Formula  Space group  Functional  f-ion valence in the Hubbard-I approximation  VB → f electron transfer energy in the Hubbard-I limit [eV]
Mg2 Ni8 Np1 Y1  R3m  the Hubbard-I limit (on PBEsol, with multiplets scaled as the lanthanides' are)  4  0.0